With harmonic transition-state theory on RPBE//rev-vdW-DF2, we obtain for the reaction Ru(acac)2(CO)2* + O* → Ru(acac)(CO)2* + CH3C(O)2CHC(CH3)O* on Ru(10-15) (acac: acetylacetonate) (remark: a much lower path may exist; DFT didn't follow the whole path) a log10 of the forward rate constant in s⁻¹ (200 °C, per site at unit coverages) of -5.6, a log10 of the forward rate constant in s⁻¹ (300 °C, per site at unit coverages) of -2.4, a log10 of the forward rate constant in s⁻¹ (400 °C, per site at unit coverages) of -0.1 and a log10 of the backward rate constant in s⁻¹ (300 °C, per site at unit coverages) of -15.7.
Calculations on the reaction MoO2(CH3C(O)CHC(CH2)O)(acac)* → MoO2(acac)* + CH3C(O)CHC(CH2)O* on Mo(321) (acac: acetylacetonate) with harmonic transition-state theory on rev-vdW-DF2 (remark: this method missed its lab check on barriers; the barrier may be far too high, as the path may not begin at the reactant's lowest pose; an earlier saddle may be higher) yield a log10 of the forward rate constant in s⁻¹ (200 °C) of 5.6, a log10 of the forward rate constant in s⁻¹ (300 °C) of 7.0, a log10 of the forward rate constant in s⁻¹ (400 °C) of 8.0 and a log10 of the backward rate constant in s⁻¹ (300 °C, per site at unit coverages) of -2.8.
Calculations on cyclo[CCCH2CHCCHCHCH2]_ads → cyclo[CCCH2CHCCCHCH2]_ads + H_ads at the rhodium (211) surface with harmonic transition-state theory on optB88-vdW//rev-vdW-DF2 (remark: the same calculation in rev-vdW-DF2 missed its lab check on barriers) yield a log10 of the forward rate constant in s⁻¹ (200 °C) of 10.5, a log10 of the forward rate constant in s⁻¹ (300 °C) of 11.0, a log10 of the forward rate constant in s⁻¹ (400 °C) of 11.3 and a log10 of the backward rate constant in s⁻¹ (300 °C, per site at unit coverages) of 7.5.